Computed values

* monoclinic MnFeO4H (space group Pm, no. 6): r2SCAN+U net magnetic moment μ 0.00 μB per atom
* orthorhombic BeNa2SiO4 (space group Pmn21, no. 31): DFT-r2SCAN heat of formation -2.59 eV/atom
* hexagonal gadolinium tantalum beryllium boride GdTa2BeB5 (space group P63/mmc, no. 194): DFT-r2SCAN (remark: the magnetic order is undecided) net magnetic moment μ 0.00 μB per atom
* hexagonal cesium sulfide Cs2S (space group P63/mmc, no. 194): HSE06+D3 calculated minimum direct energy gap 3.15 eV, calculated density 3.90 g/cc, formation energy with respect to competing phases 211 meV/atom [expt.: Cs2S (Pnma): density 4.19 g/cm³ (direct density measurement)]
* trigonal calcium magnesium cadmium phosphide CaMg3Cd2P4 (space group P-3m1, no. 164): DFT-HSE06 calculated minimum direct energy gap 2.00 eV
* trigonal scandium gallium nitride ScGaN2 (space group P3m1, no. 156): DFT-r2SCAN calculated band gap 2.99 eV
* monoclinic copper zinc iron oxide CuZnFe4O8 (space group Cm, no. 8): r2SCAN+U calculated density 5.35 g/cc, formation energy with respect to competing phases 28 meV/atom
* trigonal magnesium cadmium sulfide MgCd2S3 (space group P-3m1, no. 164): HSE06 with spin-orbit coupling calculated band gap 1.91 eV